We ran DFT-HSE06 on Li4Ca3P4 [Immm] and found that its formation energy is -1.04 eV per atom. We ran r2SCAN+rVV10 on the (101) surface plane of CaPdBi [Pnma] and found that its vacuum work function is 3.26 eV. When gamma-CsPbI3 is calculated with DFT-HSE06, the calculated electronic band gap is 3.23 eV. We ran DFT-r2SCAN on the (210) surface plane of CaLa8Ir4 [I4/m] (remark: perhaps lowered by a distortion) and found that its specific surface energy is 0.66 J/m2. When Sc3Bi2S [Immm] is calculated with DFT-r2SCAN, the B0 is 72 GPa. When CaMg3Cd12Te16 [I-43m] is calculated with HSEsol, the calculated electronic band gap is 1.93 eV. When the (010) surface plane of LiMgAlSe3 [Cc] is calculated with DFT-r2SCAN, the specific surface energy is 0.44 J/m2. We ran DFT-r2SCAN on Cu2BeGeS4 [I-4] and found that its theoretical density is 4.08 g cm⁻³, its formation energy with respect to competing phases is -1 meV per atom and its cohesive energy is 4.02 eV per atom. When Sr4Cu2O7 [C2/m] is calculated with DFT-HSE06, the calculated direct band gap is 2.17 eV and the bandgap calculated with spin–orbit coupling (SOC) is 2.09 eV. We ran DFT-r2SCAN on Fe2NiP [I-4] and found that its elongation of the Wulff shape is 1.21, its particle flatness (Wulff model) is 1, its Wulff area fraction of the main facet family is 53 %, its area-averaged γ of the equilibrium crystal shape (ECS) is 1.58 J/m2, its formation energy of a 5 nm nanoparticle is -0.170 eV per atom and its Wulff shape sphericity Ψ is 0.91. We ran DFT-r2SCAN on the (21-30) surface plane of Co3Ga [P63/mmc] and found that its specific surface energy is 1.65 J/m2. When the (213) surface plane of Ag3SiTe4 [I-42m] is calculated with r2SCAN+rVV10, the specific surface energy is 0.41 J/m2. We ran DFT-r2SCAN on Ti7Sn4 [Pm] and found that its formation energy is -0.34 eV per atom. When MAB phase Mn2AlB2 is calculated with DFT-r2SCAN, the lowest formation energy of an AB + BA antisite defect pair is 1.81 eV. We ran r2SCAN+U+rVV10 on Mg3NiO4 [Pm-3m] and found that its shear modulus of elasticity is 131 GPa and its Young's modulus E is 316 GPa. When SrThN2 [R-3m] is calculated with DFT-r2SCAN, the B0 is 124 GPa.